Calculated properties

crystal, case, method, remark, result
one Rh atom filling a single Sc vacancy 2.6 Å beneath the Al/Sc-terminated (111) facet of Al3Sc, -, r2SCAN+rVV10 on rescaled rev-vdW-DF2 geometries, the same calculation in rev-vdW-DF2 missed its lab check on pure metals, "formation energy of substitutional Rh on the Sc site (referenced to the elemental solids) 0.48 eV; solute segregation energy (zero at the corresponding site 4.9 Å deep, negative where this site is more stable) -0.64 eV"
one C atom filling a single Si vacancy 3.3 Å beneath the Ni/Si-terminated (010) facet of NiSi, b < a < c setting, RPBE on rescaled rev-vdW-DF2 geometries, the same calculation in rev-vdW-DF2 missed its lab check on pure metals, "ΔE_sub for C replacing Si, with μ(C) = E(CH4, gas) − 2 E(H2, gas) and μ(Si) = E(solid Si) per atom 4.54 eV; solute segregation energy (zero at the corresponding site 5.0 Å deep, negative where this site is more stable) 0.02 eV"
Co/Si-terminated CoSi(100) with one Co atom 0.9 Å below the surface replaced by W, -, RPBE on rescaled rev-vdW-DF2 geometries, the same calculation in rev-vdW-DF2 missed its lab check on pure metals; the clean slab may be magnetic, substitution energy of W for Co relative to solid W and ferromagnetic bulk Co 1.50 eV
Cu(100) with one Cu atom 3.6 Å below the surface replaced by I, -, r2SCAN+rVV10 on rescaled rev-vdW-DF2 geometries, the same calculation in rev-vdW-DF2 missed its lab check on pure metals, "substitution energy ΔE_sub (I source: HI gas minus 0.5 H2, Cu sink: solid Cu) 2.83 eV; solute segregation energy (zero at the corresponding site 5.4 Å deep, negative where this site is more stable) 0.16 eV"
B in place of one N atom 4.8 Å below the N-terminated ε-TaN(10-11) surface, -, RPBE on rescaled rev-vdW-DF2 geometries, the same calculation in rev-vdW-DF2 missed its lab check on pure metals, "substitution energy (B taken from gaseous BH3 minus 3/2 H2, N returned to gaseous NH3 minus 3/2 H2) 0.55 eV"
Mo substituting for one Pd atom in the first layer of the Pd(111) surface, -, rev-vdW-DF2, this method missed its lab check on pure metals, "formation energy of substitutional Mo on the Pd site (referenced to the elemental solids) -0.43 eV; solute segregation energy (zero at the corresponding site 4.5 Å deep, negative where this site is more stable) 0.84 eV"
Ge in place of one Si atom in the top plane of the Ru/Si-terminated CsCl-type RuSi(110) surface, -, rev-vdW-DF2, this method missed its lab check on pure metals, "formation energy of substitutional Ge on the Si site (referenced to the elemental solids) 0.05 eV; solute segregation energy (zero at the corresponding site 4.2 Å deep, negative where this site is more stable) -0.85 eV"
Ni-terminated δ-Ni2Si(100) with Ta substituted for one Si atom 3.5 Å below the surface, b < a < c setting, rev-vdW-DF2, "this method missed its lab check on pure metals; the clean slab may be magnetic; metastable, as a structure with a displaced host atom lies lower", formation energy of substitutional Ta on the Si site (referenced to the elemental solids) 1.57 eV
Cl in place of one Ni atom 2.0 Å below the ferromagnetic Ni(111) surface, -, BEEF-vdW on rescaled rev-vdW-DF2 geometries, the same calculation in rev-vdW-DF2 missed its lab check on pure metals, "energy to replace nickel with chlorine, using ferromagnetic solid nickel and gas-phase HCl minus ½ H2 as reservoirs 3.12 eV; solute segregation energy (zero at the corresponding site 4.0 Å deep, negative where this site is more stable) -0.02 eV"
Al/Ru-terminated RuAl(110) with one Al atom 2.1 Å below the surface replaced by Br, -, BEEF-vdW on rescaled rev-vdW-DF2 geometries, the same calculation in rev-vdW-DF2 missed its lab check on pure metals, "substitution energy ΔE_sub (Br source: HBr gas minus 0.5 H2, Al sink: solid Al) 4.71 eV; solute segregation energy (zero at the corresponding site 4.2 Å deep, negative where this site is more stable) -0.01 eV"
P in place of one Al atom 2.3 Å below the Al-terminated θ-CuAl2(001) surface, -, BEEF-vdW on rescaled rev-vdW-DF2 geometries, the same calculation in rev-vdW-DF2 missed its lab check on pure metals, "ΔE_sub (P from PH3(g) − 3/2 H2(g), Al to Al(s)) 0.52 eV; solute segregation energy (zero at the corresponding site 4.7 Å deep, negative where this site is more stable) 0.01 eV"
Ru in place of one Nb atom 4.1 Å below the Si-terminated NbSi2(10-12) surface, -, rev-vdW-DF2, this method missed its lab check on pure metals, formation energy of substitutional Ru on the Nb site (referenced to the elemental solids) 0.75 eV
Cu substituted at the Ru position in non-crystalline Ru70Ta30, averaged over sites, DFT-r2SCAN, not checked against measurements; a learned potential made the glass, E_sub (vs. bulk Cu and bulk Ru) 0.35 eV
Cu in place of one Si atom 2.5 Å below the Si-terminated tetragonal WSi2(112) surface, -, r2SCAN+rVV10 on rescaled rev-vdW-DF2 geometries, the same calculation in rev-vdW-DF2 missed its lab check on pure metals, "formation energy of substitutional Cu on the Si site (referenced to the elemental solids) 1.27 eV; solute segregation energy (zero at the corresponding site 4.4 Å deep, negative where this site is more stable) -0.34 eV"
substitutional As at a top-layer Si site of the Si/Ti-terminated Ti5Si3(0001) surface, -, RPBE on rescaled rev-vdW-DF2 geometries, the same calculation in rev-vdW-DF2 missed its lab check on pure metals, "ΔE_sub (As from AsH3(g) − 3/2 H2(g), Si to Si(s)) -1.56 eV; solute segregation energy (zero at the corresponding site 5.1 Å deep, negative where this site is more stable) -0.88 eV"
Ru in place of one Al atom 4.1 Å below the Al/Co-terminated CoAl(110) surface, -, BEEF-vdW on rescaled rev-vdW-DF2 geometries, "the same calculation in rev-vdW-DF2 missed its lab check on pure metals; magnetic, but relaxed without spin", formation energy of substitutional Ru on the Al site (referenced to the elemental solids) 2.63 eV
Mo(110) with one Mo atom 2.1 Å below the surface replaced by As, -, RPBE on rescaled rev-vdW-DF2 geometries, the same calculation in rev-vdW-DF2 missed its lab check on pure metals, "ΔE_sub (As from AsH3(g) − 3/2 H2(g), Mo to Mo(s)) 0.28 eV; solute segregation energy (zero at the corresponding site 4.4 Å deep, negative where this site is more stable) 0.18 eV"
Al/Rh-terminated RhAl(110) with one Al atom 4.3 Å below the surface replaced by S, -, r2SCAN+rVV10 on rescaled rev-vdW-DF2 geometries, the same calculation in rev-vdW-DF2 missed its lab check on pure metals, "S-for-Al substitutional energy with μ(S) = E(H2S, gas) − E(H2, gas) and μ(Al) = E(solid Al) per atom 4.34 eV"
B in place of one Si atom 3.0 Å below the Si-terminated NiSi2(111) surface, -, BEEF-vdW on rescaled rev-vdW-DF2 geometries, the same calculation in rev-vdW-DF2 missed its lab check on pure metals, "ΔE_sub (B from BH3(g) − 3/2 H2(g), Si to Si(s)) 0.65 eV; solute segregation energy (zero at the corresponding site 4.6 Å deep, negative where this site is more stable) 0.01 eV"
substitutional I at the Mo site 4.6 Å below the Mo/Si-terminated (110) surface of tetragonal MoSi2, -, RPBE on rescaled rev-vdW-DF2 geometries, the same calculation in rev-vdW-DF2 missed its lab check on pure metals, "substitution energy ΔE_sub (I source: HI gas minus 0.5 H2, Mo sink: solid Mo) 8.43 eV"
one I atom replacing one Al atom 1.1 Å under the Al-terminated (110) face of Al3Ta, relaxed I position: off-site, rev-vdW-DF2, "this method missed its lab check on pure metals; metastable, as the impurity lies lower away from the site", "substitution energy ΔE_sub (I source: HI gas minus 0.5 H2, Al sink: solid Al) 1.59 eV; solute segregation energy (zero at the corresponding site 4.0 Å deep, negative where this site is more stable) -2.73 eV"
Hf in place of one Mo atom 2.4 Å below the Si-terminated Mo3Si(110) surface, -, r2SCAN+rVV10 on rescaled rev-vdW-DF2 geometries, the same calculation in rev-vdW-DF2 missed its lab check on pure metals, "formation energy of substitutional Hf on the Mo site (referenced to the elemental solids) 0.06 eV; solute segregation energy (zero at the corresponding site 4.1 Å deep, negative where this site is more stable) 0.22 eV"
Al/Ni-terminated NiAl(110) with one Al atom 4.2 Å below the surface replaced by Rh, -, r2SCAN+rVV10 on rescaled rev-vdW-DF2 geometries, the same calculation in rev-vdW-DF2 missed its lab check on pure metals, formation energy of substitutional Rh on the Al site (referenced to the elemental solids) 1.32 eV
one ruthenium atom replacing a host atom 4.0 Å beneath the (0001) face of ferromagnetic cobalt, -, rev-vdW-DF2, this method missed its lab check on pure metals, substitution energy of Ru for Co relative to solid Ru and ferromagnetic bulk Co 0.77 eV
substitutional Pt at the Ti site 1.8 Å below the Si-terminated C54-TiSi2(111) surface, c > b > a cell setting, BEEF-vdW on rescaled rev-vdW-DF2 geometries, the same calculation in rev-vdW-DF2 missed its lab check on pure metals; the clean surface is partly reconstructed, "formation energy of substitutional Pt on the Ti site (referenced to the elemental solids) 1.09 eV; solute segregation energy (zero at the corresponding site 4.7 Å deep, negative where this site is more stable) -0.37 eV"
one silicon atom incorporated at the platinum lattice site 4.0 Å below the PtSi (011) surface terminated by silicon, b < a < c setting, RPBE on rescaled rev-vdW-DF2 geometries, the same calculation in rev-vdW-DF2 missed its lab check on pure metals, formation energy of substitutional Si on the Pt site (referenced to the elemental solids) 2.72 eV
W(110) with one W atom 2.2 Å below the surface replaced by O, relaxed O position: off-site, r2SCAN+rVV10 on rescaled rev-vdW-DF2 geometries, the same calculation in rev-vdW-DF2 missed its lab check on pure metals, "O-for-W substitutional energy with μ(O) = E(H2O, gas) − E(H2, gas) and μ(W) = E(solid W) per atom 3.30 eV; solute segregation energy (zero at the corresponding site 4.4 Å deep, negative where this site is more stable) -0.12 eV"
Sc-terminated ScSi(010) with one Si atom 2.1 Å below the surface replaced by Ni, axes c < a < b, BEEF-vdW on rescaled rev-vdW-DF2 geometries, the same calculation in rev-vdW-DF2 missed its lab check on pure metals, "substitutional incorporation energy of Ni from its ferromagnetic elemental solid, with the displaced Si placed in solid Si 0.61 eV"
Si on Ti's site in amorphous Ti35Al15N50, mean over sites, RPBE on r2SCAN geometries, not checked against measurements; a learned potential made the glass, E_sub (vs. bulk Si and bulk Ti) 2.28 eV
Ti in place of one Ir atom 4.6 Å below the stepped Ir(211) surface, -, rev-vdW-DF2, this method missed its lab check on pure metals, formation energy of substitutional Ti on the Ir site (referenced to the elemental solids) -2.51 eV
Ru(10-10) with one Ru atom 4.6 Å below the surface replaced by Sn, -, r2SCAN+rVV10 on rescaled rev-vdW-DF2 geometries, the same calculation in rev-vdW-DF2 missed its lab check on pure metals, Sn-for-Ru substitution energy vs. α-Sn(s) and Ru(s) 0.75 eV
"TiAl(110) (γ phase, Al termination) with Ni on one top-plane Al site", indexed on the four-atom unit cell, BEEF-vdW on rescaled rev-vdW-DF2 geometries, the same calculation in rev-vdW-DF2 missed its lab check on pure metals, "substitutional incorporation energy of Ni from its ferromagnetic elemental solid, with the displaced Al placed in solid Al 0.25 eV; solute segregation energy (zero at the corresponding site 5.5 Å deep, negative where this site is more stable) -0.11 eV"